When the gas-phase ion-pair formation e⁻ + RuO2F → RuOF⁺ + O⁻ + e⁻ is calculated with ωB97M-V//ωB97X-D3(BJ) (remark: not checked against measurements; unsure, as CCSD(T) disagrees), the E_th (thermochemical, 0 K) is 11.94 eV.
When the gas-phase ion-pair formation e⁻ + InMe(NEt2) → In(NEt2)⁺ + CH3⁻ + e⁻ is calculated with ωB97M-V//ωB97X-D3(BJ) (remark: not checked against measurements), the E_th (thermochemical, 0 K) is 7.48 eV.
When the reaction PbF₂(g) + e⁻ → PbF⁻(g) + F(g) is calculated with r2SCAN-D4//ωB97X-D3(BJ) (remark: not checked against measurements), the E_th (thermochemical, 0 K) is 3.42 eV.
When the gas-phase ion-pair formation e⁻ + Mn(MeCp)(CO) → Mn(MeCp)⁻ + CO⁺ + e⁻ is calculated with PBE0-D3(BJ)//ωB97X-D3(BJ) (remark: not checked against measurements), the E_th (thermochemical, 0 K) is 14.27 eV.
We ran CCSD(T)//ωB97X-D3(BJ) on the gas-phase ion-pair dissociation e⁻ + CoI(CO)₂ → Co(CO)₂⁺ + I⁻ + e⁻ (remark: not checked against measurements) and found that its E_th (thermochemical, 0 K) is 6.71 eV.
When the gas-phase dissociative electron attachment e⁻ + Hf(OMe)3(SMe) → Hf(OMe)2(SMe)⁻ + OCH3 is calculated with PBE0-D3(BJ)//ωB97X-D3(BJ) (remark: not checked against measurements), the E_th (thermochemical, 0 K) is 4.62 eV.
When the gas-phase dissociative electron attachment e⁻ + InMe3(CO) → InMe2(CO) + CH3⁻ is calculated with PBE0-D3(BJ)//ωB97X-D3(BJ) (remark: not checked against measurements), the E_th (thermochemical, 0 K) is 2.71 eV.
We ran B2GP-PLYP-D3(BJ)//ωB97X-D3(BJ) on dissociative ionization of gaseous BF₂Cl into BFCl + F⁺ + 2 e⁻ by electron impact (remark: not checked against measurements) and found that its E_th (thermochemical, 0 K) is 24.53 eV.